| formula | symmetry | case | method | remark | highest zone-center phonon [cm-1] |
|---|---|---|---|---|---|
| ScPd6Sb | P4/mmm | - | PBEsol | without LO-TO splitting | 214 |
| Bi2AsS | R-3m | - | optB88-vdW | without LO-TO splitting | 165 |
| double perovskite Ba2ScTaO6 | Fm-3m | - | r2SCAN | without LO-TO splitting | 813 |
| Zr2AlN | R-3m | on the lattice of Zr2InN | PBEsol | without LO-TO splitting | 500 |
| MgHfZnGa | Pmmm | - | PBEsol | without LO-TO splitting | 297 |
| Ba2MnZn2As2O2 | I4/mmm | -0.5% biaxial strain in the (001) plane | r2SCAN | without LO-TO splitting | 405 |
| AgI3 | R-3m | - | r2SCAN | without LO-TO splitting | 132 |
| BaAu2Si2 | I4/mmm | - | r2SCAN | without LO-TO splitting | 297 |
| In3Ga2AsSb4 | Imm2 | - | r2SCAN | without LO-TO splitting | 217 |
| CsAuZnSe2 | Cmme | +1.12% shear strain between [001] and [100] | PBEsol | without LO-TO splitting | 230 |
| Mg2CdP2 | P3m1 | - | PET-OMAD-S (machine-learned potential) | without LO-TO splitting | 315 |
| ZrSn2 | I4/mcm | - | vdW-DF2 | without LO-TO splitting | 202 |
| CuZnHgBTe4 | I-4 | - | MACE-MPA-0 (machine-learned potential) | without LO-TO splitting | 455 |
| Hf2Mn3Ga | R-3m | +1% biaxial strain in the (0001) plane, other dimensions held | PBEsol | without LO-TO splitting | 341 |
| Ba2LaRuO6 | R-3 | -2% uniaxial strain along [11-20] | PBEsol | not the ground state; without LO-TO splitting | 729 |
| Ir2FeNi | I-4m2 | - | PET-OMat-S (machine-learned potential) | without LO-TO splitting | 224 |